Calculated properties

SiO2(101) (α-cristobalite, 4.9 single silanols/nm²), band of the C-H stretch of CH3 bonded to C (mixed with the antisymmetric C-H stretch of CH2 bonded to C and Zn; one mode per cell) at the reacting site after the step Hf-O-H* + ZnEt2 → Hf-O-ZnEt* + C2H6 (earlier: HfCl4 binds at O-H and loses Cl as HCl, then H2O replaces the grafted group's Cl with OH, releasing HCl (three times)), computational cell 1.6 nm² in area by GGA-PBEsol (remark: another conformer than in r2SCAN+rVV10; the product may have lower forms) -> mean bond distance of the stretching bonds 1.104 angstrom
β-Si3N4(0001) (NH2: 6.0 nm⁻², NH: 6.0 nm⁻²), band of the antisymmetric N-H stretch of weakly hydrogen-bonded NH2 bonded to Si (one mode per cell) at the reacting site after the step N-HfCl3* + N2H4 → N-HfCl2(NHNH2)* + HCl (earlier: HfCl4 binds at N-H and loses Cl as HCl), computational cell 1.5 nm² in area by GGA-PBEsol (remark: the product may have lower forms) -> mean bond distance of the stretching bonds 1.022 angstrom